Calculated properties

Calculations on the Vac_{Au}[0] defect (8-fold site) in Mg₄Au₃Cu (R-3m) (32-atom supercell, referenced to the pure elements) with r2SCAN meta-GGA yield a formation energy E_f of 1.02 eV.
With r2SCAN+D3(BJ)-ATM, we obtain for the Ta_{Ca} defect in cubic antiperovskite Ca₃GeO (1 in every 24 substituted) a computed energy gap between occupied and unoccupied states of 0.000 eV.
With r2SCAN meta-GGA, we obtain for a neutral Ni vacancy (next to 10 Ni and 2 Ru) in RuNi8 (I4/mmm) (27-atom cell) a DOS near EF (about ±0.4 eV) of 0.966 states/eV per atom, a spin polarization P close to the Fermi level of -55.94 %, a net magnetic moment of the simulation cell (spin only) of 22.03 μ_B and a largest local spin magnetic moment μ_spin of 1.693 μ_B.
Calculations on the Se_{Te} defect (next to 1 Cu and 2 Pd) in PdCuTe₄ (P2/m) (1 in every 32 substituted) with DFT-LDA (remark: doubtful: it includes the strain energy of another functional's geometry) yield a substitution energy E_sub of 0.24 eV.
Calculations on the (010) surface of Y2Rh2Zn (Immm) (11.6 Å film) with OFR2 yield a DOS near EF (about ±0.2 eV) of 0.539 states/eV per atom.
Calculations on Zn substituting for Ag in Au3Ag2In3 (P63/mcm) (1 in 8) with HSE12s yield a DOS near EF (about ±0.4 eV) of 0.247 states/eV per atom.
Calculations on LaY₄Al₅ (P4/mmm) with r2SCAN+SOC yield a DOS near EF (about ±0.4 eV) of 0.415 states/eV per atom.
With mBEEF, we obtain for YbCr₂Si₂ (I4/mmm) (remark: 4f moments left out) a DOS near EF (about ±0.2 eV) of 0.488 states/eV per atom, a spin polarization P close to the Fermi level of 18.38 % and a largest local spin magnetic moment μ_spin of 0.147 μ_B.
With r2SCAN meta-GGA, we obtain for the Ge_{N} defect in Sr₃NBi (Pm-3m) (1 in every 7 substituted) a substitution energy E_sub of 3.10 eV.
With HSE06 hybrid DFT, we obtain for Ga₃P₂As (P6₃mc) a computed widest DOS gap near the Fermi level EF of 1.790 eV and a computed energy gap between occupied and unoccupied states of 1.790 eV.
Calculations on ZrNi₆Al (P4/mmm) with r2SCAN meta-GGA yield a cell length a of 3.665 angstrom and a c of 7.067 angstrom.
Calculations on Ni₅GeS₂ (I4/mmm) with rVV10 (remark: without LO-TO splitting) yield an ω_max(Γ) of 342 cm⁻¹.
Calculations on the Ge_{P} defect in SrHfP₂O₈ (C2/m) (1 in every 6 substituted) with PBEsol0 yield a computed widest DOS gap near the Fermi level EF of 4.302 eV, a computed energy gap between occupied and unoccupied states of 3.114 eV, a net magnetic moment of the simulation cell (spin only) of 1 μ_B and a largest local spin magnetic moment μ_spin of 0.800 μ_B.
Calculations on La₂Au₆Al(11-20) (P-3m1) (slab thickness = 9.4 Å) with r2SCAN+SOC yield an electron work function of 4.23 eV.
Calculations on the W_{Zr} defect in ScZrGa₄ (F-43m) (1 in every 4 substituted) with MS1 yield a DOS near EF (about ±0.4 eV) of 0.354 states/eV per atom.
With HSEsol, we obtain for YScIr(001) (Pnma) (slab thickness = 4.3 Å) a computed E_gap of 0.00 eV.